{"formula": "α-cristobalite SiO2(101) with a surface fluorine density of 4.9 nm⁻²", "case": "etch step (*O)3SiF + HF(g) + HF(g) → (*O)2SiF2 + *OH + HF(g) (HF breaking the Si-O back bond, with a second HF as the proton's relay), 1.63 nm² slab model", "xc": "RPBE//r2SCAN+rVV10", "remark": "not checked against measurements", "co-adsorption energy of both molecules before reaction (negative if bound) [eV]": -0.18, "reaction energy (from the separated reactants to the separated products) [eV]": 0.66, "reaction energy (from the separated reactants to the separated products, at the best site found) [eV]": -0.03, "reaction energy (from the separated reactants to the adsorbed products, before desorption) [eV]": 0.51}
{"formula": "TaAl3", "sg": "I4/mmm", "case": "D022 structure, in tension along [001], other stresses relaxed", "xc": "DFT-r2SCAN", "stiffness of the softest long-wavelength acoustic wave (at 12.5% tensile strain) [GPa]": 43.7, "stiffness of the softest long-wavelength acoustic wave (at 15% tensile strain) [GPa]": 35.6}
{"formula": "an isolated pair of neutral B and Ag atoms", "case": "lowest electronic state found, relative to the separate atoms", "xc": "scalar-relativistic LDA", "remark": "not checked against measurements", "interaction energy (0.4 Å apart) [eV]": 918.7, "interaction energy (0.45 Å apart) [eV]": 669.0, "interaction energy (0.5 Å apart) [eV]": 500.5, "interaction energy (0.6 Å apart) [eV]": 292.2, "interaction energy (0.7 Å apart) [eV]": 167.7, "interaction energy (0.8 Å apart) [eV]": 95.91}
{"formula": "GaP", "case": "phosphorus vacancy, charge 0, spin 1/2, about Cs symmetry, nucleus: Ga with 3 P at 2.35 to 2.41 Å, with the most spin, mean of 2 alike", "xc": "r2SCAN on HSE06 geometries", "remark": "this charge is never the stable one; the isotropic part lacks core polarization; in a test radical the isotropic part was over 25% off the all-electron value", "isotropic ⁶⁹Ga hyperfine coupling a [MHz]": 621, "axial ⁶⁹Ga hyperfine coupling b (A∥ = a + 2b) [MHz]": 32.9}
{"formula": "alpha-Al2O3", "case": "pair made of substitutional carbon on the aluminum site and the oxygen self-interstitial, charge +2, spin 1/2, about C1 symmetry, nucleus: O with 1 O at 1.40 Å and 1 C at 1.41 Å, part of the defect, 2.08 Å from the atom with the most spin", "xc": "DFT-HSE06", "principal ¹⁷O hyperfine value (smallest in size) [MHz]": -139, "principal ¹⁷O hyperfine value (middle in size) [MHz]": -143, "principal ¹⁷O hyperfine value (largest in size) [MHz]": -184, "core-polarization part of the isotropic ¹⁷O hyperfine coupling [MHz]": 8.83}
{"formula": "vapor-phase conversion of SiH(CH3)3 and AlCl3 into SiHCl(CH3)2 and Al(CH3)Cl2 by exchange of ligands", "xc": "transition-state theory with Eckart tunneling on PW6B95-D3(BJ)//ωB97X-D3(BJ)", "remark": "not checked against measurements", "log10 of the rate constant in cm³ molecule⁻¹ s⁻¹ (100 °C, high-pressure limit)": -28.7, "log10 of the rate constant in cm³ molecule⁻¹ s⁻¹ (200 °C, high-pressure limit)": -25.7, "log10 of the rate constant in cm³ molecule⁻¹ s⁻¹ (300 °C, high-pressure limit)": -23.8, "log10 of the rate constant in cm³ molecule⁻¹ s⁻¹ (400 °C, high-pressure limit)": -22.4}
{"formula": "fragmentation of gaseous TaI⁺ to Ta⁺ and neutral I", "xc": "ωB97M-V//ωB97X-D3(BJ)", "remark": "not checked against measurements; includes a large, rough spin-orbit shift; an atom's spin-orbit lowering may be too small", "dissociation energy at 0 K [eV]": 2.94}
{"formula": "surface step MoO2Br2* + B* → MoO2Br* + BBr* on the (111) face of molybdenum", "xc": "RPBE//rev-vdW-DF2", "remark": "only an estimate, as no saddle converged; a reactant or product has no intact minimum", "activation barrier from the separately adsorbed reactants [eV]": 0.86}
{"formula": "interstitial Ti in amorphous WSi2", "case": "relaxed from the largest voids, site-averaged", "xc": "DFT-r2SCAN", "remark": "a learned potential made the glass", "Bader charge of Ti (at the easiest hop's saddle) [e]": 1.24, "Bader volume of Ti (at the easiest hop's saddle) [Å³]": 10.3, "magnetic moment of Ti (at the easiest hop's saddle) [μB]": 0.0, "distance from Ti to its nearest atom (at the easiest hop's saddle) [Å]": 2.44}
{"formula": "gaseous Ga(SiH3)(CH3)2", "xc": "ωB97X-D3(BJ)", "dipole moment [D]": 1.22}
{"formula": "unsupported 8-cation-layer (100) slab cleaved from ferroelectric o-ZrO2 (Pca21)", "case": "c as the polar axis, unpassivated", "xc": "r2SCAN+rVV10", "remark": "the same calculation in HSE06 missed its lab check; the k-mesh can miss a band edge", "ionisation energy (from the bulk band edge, mean of both faces) [eV]": 7.79}
{"formula": "gas-phase dissociation CrMe2 → CrMe + CH3", "xc": "CCSD(T)//ωB97X-D3(BJ)", "remark": "not checked against measurements", "bond dissociation energy at 0 K [eV]": 2.10}